First-principles data

crystal  space group  case  method  remark  result
La₂O₅Ti  Pnma  conduction electrons  r2SCAN + SOC  -  Seebeck coefficient at 300 K (doping 1e+18 per cm³) -663 μV/K; Seebeck coefficient at 300 K (doping 1e+19 per cm³) -465 μV/K; Seebeck coefficient at 300 K (doping 1e+20 per cm³) -268 μV/K; Seebeck coefficient at 300 K (doping 1e+21 per cm³) -83 μV/K
BaMg2Hf2O7  I4/mmm  electrons  r2SCAN + SOC  -  Seebeck coefficient at 300 K (doping 1e+18 per cm³) -531 μV/K; Seebeck coefficient at 300 K (doping 1e+19 per cm³) -334 μV/K; Seebeck coefficient at 300 K (doping 1e+20 per cm³) -149 μV/K; Seebeck coefficient at 300 K (doping 1e+21 per cm³) -41 μV/K
Mg₃Se₂Te  Cc  p-type transport  HSE06 + SOC  -  Seebeck coefficient at 300 K (doping 1e+18 per cm³) 575 μV/K; Seebeck coefficient at 300 K (doping 1e+19 per cm³) 380 μV/K; Seebeck coefficient at 300 K (doping 1e+20 per cm³) 204 μV/K; Seebeck coefficient at 300 K (doping 1e+21 per cm³) 70 μV/K
Hf3SiO8  P-43m  electrons  r2SCAN + SOC  -  Seebeck coefficient at 300 K (doping 1e+18 per cm³) -657 μV/K; Seebeck coefficient at 300 K (doping 1e+19 per cm³) -459 μV/K; Seebeck coefficient at 300 K (doping 1e+20 per cm³) -264 μV/K; Seebeck coefficient at 300 K (doping 1e+21 per cm³) -100 μV/K
AsBeGeP  Cc  conduction electrons  r2SCAN + SOC  The undoped crystal's own electrons and holes change the coefficient by 10 μV/K or more up to 10¹⁸ per cm³ at 900 K, and the second set's often at heavier doping and lower temperature too. Those values hang on the gap, and on giving electrons and holes the same relaxation time. r2SCAN usually makes a gap too narrow. HSE06 gives these bands a gap of 1.33 eV  Seebeck coefficient at 300 K (doping 1e+18 per cm³) -422 μV/K; Seebeck coefficient at 300 K (doping 1e+19 per cm³) -232 μV/K; Seebeck coefficient at 300 K (doping 1e+20 per cm³) -88 μV/K; Seebeck coefficient at 300 K (doping 1e+21 per cm³) -33 μV/K
Ca₄GeN₄  P2₁/c  conduction electrons  r2SCAN + SOC  -  Seebeck coefficient at 300 K (doping 1e+18 per cm³) -373 μV/K; Seebeck coefficient at 300 K (doping 1e+19 per cm³) -186 μV/K; Seebeck coefficient at 300 K (doping 1e+20 per cm³) -58 μV/K
wurtz-kesterite Li₂S₄SnZn  -  p-type transport  HSE06 + SOC  -  Seebeck coefficient at 300 K (doping 1e+18 per cm³) 549 μV/K; Seebeck coefficient at 300 K (doping 1e+19 per cm³) 355 μV/K; Seebeck coefficient at 300 K (doping 1e+20 per cm³) 186 μV/K; Seebeck coefficient at 300 K (doping 1e+21 per cm³) 77 μV/K
Cu₂Te₄W  I4̄2m  p-type transport  HSE06 + SOC  -  Seebeck coefficient at 300 K (doping 1e+18 per cm³) 460 μV/K; Seebeck coefficient at 300 K (doping 1e+19 per cm³) 267 μV/K; Seebeck coefficient at 300 K (doping 1e+20 per cm³) 115 μV/K; Seebeck coefficient at 300 K (doping 1e+21 per cm³) 35 μV/K
F₇InSr₂  P2₁/c  conduction electrons  HSE06 + SOC  -  Seebeck coefficient at 300 K (doping 1e+18 per cm³) -424 μV/K; Seebeck coefficient at 300 K (doping 1e+19 per cm³) -229 μV/K; Seebeck coefficient at 300 K (doping 1e+20 per cm³) -75 μV/K
PuBr3-type dysprosium(III) chloride  -  conduction electrons  hybrid DFT (HSE06)  -  Seebeck coefficient at 300 K (doping 1e+18 per cm³) -506 μV/K; Seebeck coefficient at 300 K (doping 1e+19 per cm³) -310 μV/K; Seebeck coefficient at 300 K (doping 1e+20 per cm³) -133 μV/K; Seebeck coefficient at 300 K (doping 1e+21 per cm³) -35 μV/K
Ca3Al3NbSi2O14  P321  holes  r2SCAN + SOC  The holes are so heavy that they may hop rather than move in bands, which the calculation assumes  Seebeck coefficient at 300 K (doping 1e+18 per cm³) 757 μV/K; Seebeck coefficient at 300 K (doping 1e+19 per cm³) 559 μV/K; Seebeck coefficient at 300 K (doping 1e+20 per cm³) 363 μV/K; Seebeck coefficient at 300 K (doping 1e+21 per cm³) 181 μV/K
As₂Er₂Ni  P6₃/mmc  p-type transport  hybrid DFT (HSE06)  -  Seebeck coefficient at 300 K (doping 1e+18 per cm³) -10 μV/K; Seebeck coefficient at 300 K (doping 1e+19 per cm³) -10 μV/K; Seebeck coefficient at 300 K (doping 1e+20 per cm³) -8 μV/K; Seebeck coefficient at 300 K (doping 1e+21 per cm³) -2 μV/K
Li4NCl  R-3m  electrons  HSE06 + SOC  -  Seebeck coefficient at 300 K (doping 1e+18 per cm³) -483 μV/K; Seebeck coefficient at 300 K (doping 1e+19 per cm³) -288 μV/K; Seebeck coefficient at 300 K (doping 1e+20 per cm³) -116 μV/K; Seebeck coefficient at 300 K (doping 1e+21 per cm³) -33 μV/K
Cu2SiTe2Se  Cmc21  electrons  r2SCAN + SOC  The undoped crystal's own electrons and holes change the coefficient by 10 μV/K or more up to 10¹⁹ per cm³ at 600 K and up to 10²⁰ at 900 K, and the second set's often at heavier doping and lower temperature too. Those values hang on the gap, and on giving electrons and holes the same relaxation time. r2SCAN usually makes a gap too narrow. HSE06 gives these bands a gap of 0.94 eV  Seebeck coefficient at 300 K (doping 1e+18 per cm³) -513 μV/K; Seebeck coefficient at 300 K (doping 1e+19 per cm³) -318 μV/K; Seebeck coefficient at 300 K (doping 1e+20 per cm³) -144 μV/K; Seebeck coefficient at 300 K (doping 1e+21 per cm³) -41 μV/K
Li3VO4·8H2O  P1  holes  HSE06 + SOC  The holes are so heavy that they may hop rather than move in bands, which the calculation assumes  Seebeck coefficient at 300 K (doping 1e+18 per cm³) 770 μV/K; Seebeck coefficient at 300 K (doping 1e+19 per cm³) 572 μV/K; Seebeck coefficient at 300 K (doping 1e+20 per cm³) 374 μV/K; Seebeck coefficient at 300 K (doping 1e+21 per cm³) 179 μV/K
Hf2Ni2AlSb  I-42d  electrons  r2SCAN + SOC  The undoped crystal's own electrons and holes change the coefficient by 10 μV/K or more up to 10¹⁸ per cm³ at 600 K and up to 10¹⁹ at 900 K, and the second set's often at heavier doping and lower temperature too. Those values hang on the gap, and on giving electrons and holes the same relaxation time. HSE06 gives these bands a gap of 0.59 eV  Seebeck coefficient at 300 K (doping 1e+18 per cm³) -534 μV/K; Seebeck coefficient at 300 K (doping 1e+19 per cm³) -341 μV/K; Seebeck coefficient at 300 K (doping 1e+20 per cm³) -172 μV/K; Seebeck coefficient at 300 K (doping 1e+21 per cm³) -46 μV/K